r2SCAN predicts that the (11-20) surface of Y3Mg2Pd3 (P63/mcm) has a work function Φ of 3.2 eV.
r2SCAN gives the (001) face of Nb-Mo-Ru compound Nb$_{3}$Mo$_{2}$Ru (P4/mmm) a surface energy σ of 2.6 J/m2.
r2SCAN gives ordered MgTe$_{0.2}$S$_{0.8}$ (I4/mmm) a shear modulus G of 48 GPa and a Young's modulus of elasticity of 117 GPa.
r²SCANh predicts that Hf$_{8}$SiC$_{15}$N$_{32}$ (P1) has a calculated fundamental gap including spin–orbit effects of 3.76 eV, a ρ of 3.77 g/cc and an E$_{compound}$ − E$_{competing}$ phases of 90 meV per atom.
RPBE predicts that the (0001) face of Nb-Rh-Al compound NbRh$_{3}$Al$_{2}$ (P$\bar{3}$m1) has a RPBE adsorption energy of H of 0.04 eV, a RPBE adsorption energy of S of -0.824 eV and a DFT-RPBE ΔΔE_ads(H − S) of 0.87 eV.
the study of adsorption in HSE06 (starting from r²SCAN's structures) gives the (100) face of ordered Ba$_{0.5}$Sr$_{0.5}$TiO$_{3}$ (I4mm) an energy of fluorine adsorption with the Heyd–Scuseria–Ernzerhof (HSE06) functional of 0.53 eV.
r2SCAN gives the (21-30) surface of NdMgHg (P-62m) a surface energy σ of 1.1 J/m2.
r2SCAN gives the (131) face of calcium copper germanide CaCuGe$_{3}$ (Cmmm) (remark: on (131), N next to Ca, H to Ge) an energy of dissociatively adsorbed NH$_{3}$ with adjacent fragments, using the r²SCAN functional of -0.10 eV.
As measured, V (Im-3m) has a work function of 4.1 eV. PBEsol predicts that the (411) surface of V (Im-3m) has a work function Φ of 3.9 eV.
r2SCAN gives the Ca-Ni compound Ca$_{2}$Ni$_{7}$ (R$\bar{3}$m) (remark: the magnetic order is undecided) a net magnetic moment μ of 0.3 Bohr magnetons per atom.
HSE06 gives LaSb$_{3}$Se$_{6}$ (P2$_{1}$/m) a calculated E$_{gap}$ of 1.2 eV.
r2SCAN predicts that the potassium lithium sulfide KLiS (P6$_{3}$/mmc) has a shear modulus G of 21.8 GPa and a Young's modulus of elasticity of 52.6 GPa.
Measurements on Na2Cr2O7 (P-1) find a formation enthalpy of -1967 kJ/mol (298 K). r2SCAN gives Na2Cr2O7 (P-1) a heat of formation of -2.0 eV atom⁻¹.
r²SCAN+rVV10 gives HfSe3 (P21/m) a ρ of 7.30 g/cc, an E$_{compound}$ − E$_{competing}$ phases of -14 meV per atom and a cohesive energy E$_{c}$ of 4.87 eV atom⁻¹.
PBEsol gives the copper platinum sulfide CuPt$_{5}$S$_{8}$ (F$\bar{4}$3m) a heat of formation of -0.4 eV atom⁻¹.
r2SCAN predicts that Na3SrMnN3 (P-31m) has a ρ of 2.87 g/cc, an E$_{compound}$ − E$_{competing}$ phases of 75 meV per atom, a cohesive energy E$_{c}$ of 3.25 eV atom⁻¹ and a density of states at the Fermi level of 0.39 per eV per atom.
r²SCAN+U gives the strontium titanium vanadium oxide Sr$_{16}$TiV$_{7}$O$_{32}$ (P4/mmm) (remark: the magnetic order is undecided) a max. atomic moment of 0.79 Bohr magnetons, a μ$_{0M}$ of 0.02 T and a magnetic energy difference ΔE = E$_{other}$ − E$_{FM}$ (lowest-energy other order) of -56 meV per magnetic atom.
PBEsol gives the lanthanum gallium tin oxide La$_{3}$Ga$_{5}$SnO$_{14}$ (P321) a net magnetic moment μ of 0.0 Bohr magnetons per atom.
r2SCAN predicts that the strontium silicide Sr$_{3}$Si$_{2}$ (P4$_{3}$2$_{1}$2) has a calculated E$_{gap}$ of 0.7 eV.
r2SCAN gives ZnCu$_{2}$SiSe$_{2}$S$_{2}$ (Pmn2$_{1}$) a calculated E$_{gap}$ of 1.4 eV.
r²SCAN+rVV10 gives the Sc-In compound ScIn$_{2}$ (Cmmm) a shear modulus G of 43 GPa and a Young's modulus of elasticity of 108 GPa.
r2SCAN predicts that the (201) face of FeSi-type SnRh has a surface energy σ of 1.2 J/m2.
r2SCAN gives the (100) surface of Mn3GaN (Pm-3m) an adsorption energy of intact NH$_{3}$ (r²SCAN) of -0.97 eV.
r2SCAN predicts that Fe3B7O13I (R3c) has a net magnetic moment μ of 0.0 Bohr magnetons per atom.